Computed values

Y₂CoZnC (P4/mmm) by optB88-vdW -> near-Fermi-level density of states (DOS, window half-width ≈ 0.2 eV) 0.636 states/eV per atom
Ga₂NAs (R3m) by SCAN -> near-Fermi-level density of states (DOS, window half-width ≈ 0.2 eV) 0.114 states/eV per atom